Calculated properties

Si(100)-(2×1), with one Cl on each dimer atom, etch step (*Ge)(*Si)(*SiCl)SiCl → the surface without it + SiCl2(g) (SiCl2 leaving, with its neighbour's Cl; Ge in place of one of the site's Si neighbours), 1.18 nm² cell by transition-state theory on rev-vdW-DF2//r2SCAN+rVV10 (remark: r2SCAN+rVV10 missed its lab check on barriers; for the first to leave a perfect terrace; the products lie above the transition state) → log10 of the first-order rate constant k (s⁻¹) for crossing the barrier at 25 °C -55.7, log10 of the first-order rate constant k (s⁻¹) for crossing the barrier at 250 °C -25.4, log10 of the first-order rate constant k (s⁻¹) for crossing the barrier at 600 °C -9.2
α-cristobalite SiO2(101) with 4.9 single silanols per nm², reaction O-SiMe3* + NH3 → O-H* + SiMe3(NH2) (inhibitor's displacement; following O-H* + SiMe3(NMe2) → O-SiMe3* + HNMe2; the grafted Si is bonded to one O of the surface), 1.63 nm² cell by transition-state theory on ωB97M-V//r2SCAN+rVV10 (remark: not checked against measurements; a higher saddle may lie on the way) → log10 of the rate coefficient in s⁻¹ for crossing the barrier out of the adsorbed state at 300 °C -3.3, log10 of the rate coefficient in s⁻¹ for crossing the barrier out of the adsorbed state at 400 °C -1.1